Simulation summary

When YScRh in Pnma is calculated with r2SCAN, the modulus of rigidity is 16.3 GPa, the E-modulus is 45.7 GPa, the Poisson ratio (ν) is 0.41, the ρ_calc is 5.92 g/cm3, the K is 81.1 GPa and the universal anisotropic index is 1.0. When Ag₄AuTe₅ in I4/m is calculated with r2SCAN+rVV10, the modulus of rigidity is 21.4 GPa, the E-modulus is 57.9 GPa, the Poisson ratio (ν) is 0.35, the ρ_calc is 8.67 g/cm3, the K is 64.2 GPa and the universal anisotropic index is 3.0. We ran r2SCAN on Y₅Ru₂Sn in I4/mcm and found that its modulus of rigidity is 23.6 GPa, its E-modulus is 63.1 GPa, its Poisson ratio (ν) is 0.34, its ρ_calc is 6.27 g/cm3, its K is 61.4 GPa and its universal anisotropic index is 0.67. When Mn₂RhTe₆ in P-31m is calculated with r2SCAN+rVV10, the modulus of rigidity is 17.3 GPa, the E-modulus is 45.3 GPa, the Poisson ratio (ν) is 0.31, the ρ_calc is 7.03 g/cm3, the K is 37.4 GPa and the universal anisotropic index is 1.8.